{"formula": "NiAs-type ZrTe", "case": "Pb incorporated on the Zr sublattice, 1 in every 18 substituted", "xc": "DFT-PBEsol", "ΔE_sub [eV]": 2.87}